Crystal	System	Functional	Remark	Result
the reaction CH3C(C)C(CH)(CH3)O* → CH3C(C)C(C)(CH3)O* + H* on Ru(0001)	-	r²SCAN+rVV10//rev-vdW-DF2	the same calculation in rev-vdW-DF2 missed its lab check	transition-state energy relative to the adsorbed reactant 0.23 eV
*CH2CHC → *CHCHC + *H on RuAl(100) (Al-terminated)	-	r²SCAN+rVV10//rev-vdW-DF2	the same calculation in rev-vdW-DF2 missed its lab check	transition-state energy relative to the adsorbed reactant 1.24 eV
C2H2* → CHC* + H* on Rh(111)	-	r²SCAN+rVV10//rev-vdW-DF2	the same calculation in rev-vdW-DF2 missed its lab check; the slab's lower magnetic state isn't used	transition-state energy relative to the adsorbed reactant 0.93 eV; transition-state level on the energy profile, with the gas-phase reactant as zero -2.22 eV
decomposition of adsorbed Al(CH3CH(CH2)CH3)(Me-amd) to adsorbed Al(Me-amd) and adsorbed CH3CH(CH2)CH3 on the Al/Co-terminated (110) surface of CoAl	Me-amd: N,N'-dimethylacetamidinate	RPBE//rev-vdW-DF2	-	transition-state energy relative to the adsorbed reactant 0.21 eV
reaction Mo((CH3)3CN)(N(CH3)2)2* → Mo(N(CH3)2)2* + (CH3)3CN* on Mo(321)	-	optB88-vdW//rev-vdW-DF2	the same calculation in rev-vdW-DF2 missed its lab check	transition-state energy relative to the adsorbed reactant 0.41 eV
SiH2Cl2_ad → SiH2Cl_ad + Cl_ad on TiSi2(021) (C49 phase, Si termination, axes b > c > a)	-	r²SCAN+rVV10//rev-vdW-DF2	the same calculation in rev-vdW-DF2 missed its lab check; DFT didn't follow the whole path	transition-state energy relative to the adsorbed reactant 0.41 eV; transition-state level on the energy profile, with the gas-phase reactant as zero 0.08 eV
reaction Al(N(CH3)2)(dmap)* → Al(N(CH3)2)* + dmap* on Al-terminated θ-CuAl2(001)	dmap: 1-dimethylamino-2-propoxide	rev-vdW-DF2	this method missed its lab check	transition-state energy relative to the adsorbed reactant 1.46 eV
the reaction SiH2N(C(CH3)(NCH(CH3)2))(CH(CH3)2)* → iPr-amd* + SiH2* on Ni/Si-terminated NiSi(010) (axes b < a < c)	iPr-amd: N,N'-diisopropylacetamidinate	rev-vdW-DF2	this method missed its lab check	transition-state energy relative to the adsorbed reactant 0.76 eV
decomposition CHNH2* → CHNH* + H* over Si-terminated PtSi(011), indexed with b < a < c	-	RPBE//rev-vdW-DF2	-	transition-state energy relative to the adsorbed reactant 0.77 eV
CH3NCH(O)O* → CH3NCHO* + O* on Cu(111)	-	r²SCAN+rVV10//rev-vdW-DF2	the same calculation in rev-vdW-DF2 missed its lab check	transition-state energy relative to the adsorbed reactant 0.20 eV
*Al(CH3)2I → *Al(CH3)2 + *I on Al3Ta(110) (Al-terminated)	-	r²SCAN+rVV10//rev-vdW-DF2	the same calculation in rev-vdW-DF2 missed its lab check; the top lies below the separated reactants or products	transition-state energy relative to the adsorbed reactant 0.28 eV; transition-state level on the energy profile, with the gas-phase reactant as zero -1.50 eV
SiBr2I2(a) → SiBr2I(a) + I(a) on the Si-terminated (112) face of the tetragonal polymorph of MoSi2	-	r²SCAN+rVV10//rev-vdW-DF2	the same calculation in rev-vdW-DF2 missed its lab check; an adsorbate has partly split	transition-state energy relative to the adsorbed reactant 0.59 eV
the reaction CCCCC* → CCC* + C2* on Ni-terminated δ-Ni2Si(100) (axes b < a < c)	-	RPBE//rev-vdW-DF2	the surface itself rearranges	transition-state energy relative to the adsorbed reactant 1.71 eV
CO dissociation (CO* → C* + O*) on Ir(111) with atomic carbon preadsorbed at 3.9 nm⁻²	periodic surface cell of 1.03 square nanometres	optB88-vdW//rev-vdW-DF2	the same calculation in rev-vdW-DF2 missed its lab check on clean surfaces' barriers; the barrier may be too high, as the path starts above the reactants' lowest state; the search may have missed a lower arrangement of the layer	transition-state energy relative to the adsorbed reactant 3.95 eV; Ea,rev (from separately adsorbed products) 1.52 eV; transition-state level on the energy profile, with the gas-phase reactant as zero 1.96 eV; TS energy shift, covered minus clean surface, gas-referenced 0.86 eV
the reaction SiN(CH3)2* → N(CH3)2* + Si* on Si-terminated NiSi2(111)	-	RPBE//rev-vdW-DF2	-	transition-state energy relative to the adsorbed reactant 0.57 eV
CH3N(CH)CH2CN(CH3)CH3* → CH3N(C)CH2CN(CH3)CH3* + H* on Ni(111)	-	RPBE//rev-vdW-DF2	-	transition-state energy relative to the adsorbed reactant 0.24 eV